When a neutral Ti vacancy (site 1 of 6) in Ti6Cr2C3N5 [P1] (32-atom cell, from the pure elements) is calculated with HSE06 (remark: doubtful: it includes the strain energy of another functional's geometry), the energy of formation is 5.58 eV. When a Nb dopant on a Ga site (Nb_Ga) in InGaZnO₄ (indium gallium zinc oxide) [R3m] (1 out of 4) is calculated with r2SCAN, the lattice parameter along the a axis is 3.352 Å, the unit-cell parameter c is 26.05 Å, the mean dopant-site bond length (CN = 5) is 2.008 Å and the ΔV/V (per-atom volumes) is 3.639 %. When IrCo₂Al₄ [R3̄m] is calculated with r2SCAN, the lattice parameter along the a axis is 4.083 Å and the unit-cell parameter c is 19.45 Å. We ran PBEsol on a neutral Sn self-interstitial (Snᵢ) in Hf₅Sn₃ [P6₃/mcm] (32-atom supercell) and found that its density of states N(E) averaged over approximately EF ± 0.4 eV is 0.522 states/eV per atom. We ran TM on Zr2MoGe6 [C222] and found that its density of states N(E) averaged over approximately EF ± 0.4 eV is 0.322 states/eV per atom. We ran LDA on the (100) surface of ScAsS [P4/nmm] (9.1 Å slab) and found that its work function φ is 5.17 eV. When a neutral Te vacancy (V_Te) in a sheet of Cr₂PdTe₆ (36-atom supercell) is calculated with optPBE-vdW, the work function φ is 5.17 eV. We ran MACE-MPA-0 (machine-learned potential) on Sc₃URe₈ [P3m1] and found that its cell volume per atom is 17.7 Å^3/atom. When Mg₂MnPd₃ [P3̄m1] is calculated with PBEsol (remark: not the ground state), the C44 is 14.94 GPa and the maximum spin magnetic moment on a single atom is 3.944 Bohr magnetons. We ran PBEsol on a Bi dopant on a Sb site (Bi_Sb) in In₄GaP₃Sb₂ [F222] (1 out of 6) and found that its substitutional energy is 0.42 eV. When the (010) surface of Ga₂AlNAs₂ [Cm] (5.6 Å slab) is calculated with vdW-DF, the electron affinity χ is 4.39 eV. When a Fe dopant on a Mg site (Fe_Mg) (4-fold site) in Mg₂Mo₃O₈ [P6₃mc] (1 out of 4) is calculated with r²SCAN+rVV10, the cell spin magnetic moment is 4.004 Bohr magnetons.